hexagonal cesium tetrafluoroaluminate, Sn-for-Al substitution (Sn_{Al}), 1 in 6 | GGA-PBEsol | M_tot per cell: 1 μB | largest on-site spin moment: 0.227 μB
Mg7NiO8 (P4/mmm, no. 123), neutral Mg vacancy (V_{Mg}) (site 1 of 4), 32-atom cell | HLE17 | M_tot per cell: 1.997 μB | largest on-site spin moment: 1.200 μB
Br5Cs2FRe (I4mm, no. 107), neutral Cs vacancy (V_{Cs}), 36-atom cell | mBEEF (remark: not the ground state) | M_tot per cell: 11 μB | largest on-site spin moment: 2.306 μB
monocalcium aluminate (CaAl2O4) (P2_1/m, no. 11), C-for-O substitution (C_{O}) (site 2 of 4), 1 in 32 | r2SCAN+D3(BJ)-ATM | M_tot per cell: 2 μB | largest on-site spin moment: 1.031 μB